Calculated properties

[DFT-PBEsol] FeSbSe [P21/c], (100) surface plane, d_slab = 11.3 Å: work function φ = 4.56 eV